Ba3P2S8 (P21/c)
functional: r2SCAN+rVV10
C44: 19.8 GPa
C55: 16.0 GPa
C66: 15.5 GPa
C15: -2.4 GPa
C25: -1.2 GPa
C35: -1.1 GPa

BaGdO2 (R-3m)
functional: r2SCAN meta-GGA
C11: 198 GPa
C12: 60.1 GPa
C13: 67.0 GPa
C33: 159 GPa
C44: 65.7 GPa
C14: 4.4 GPa

NaInBr4 (P2_12_12_1)
functional: r2SCAN+rVV10
C44: 6.8 GPa
C55: 6.6 GPa
C66: 6.2 GPa

Sr2AgAu (Amm2)
functional: r2SCAN meta-GGA
C44: 17.2 GPa
C55: 21.7 GPa
C66: 19.1 GPa

Ag2Mg2TeO6 (C2/m)
functional: r2SCAN meta-GGA
C11: 181 GPa
C12: 51.6 GPa
C13: 19.9 GPa
C22: 183 GPa
C23: 33.8 GPa
C33: 237 GPa

Sr2PdZnN (P2_1/m)
functional: r2SCAN meta-GGA
C11: 77.3 GPa
C12: 48.8 GPa
C13: 30.4 GPa
C22: 71.1 GPa
C23: 40.6 GPa
C33: 71.3 GPa

BaAg2HfS4 (I222)
functional: r2SCAN+rVV10
C44: 11.5 GPa
C55: 8.9 GPa
C66: 18.8 GPa

ordered Ti3Ga0.25Al0.75 (Pmmm)
functional: r2SCAN meta-GGA
C44: 57.1 GPa
C55: 54.4 GPa
C66: 56.4 GPa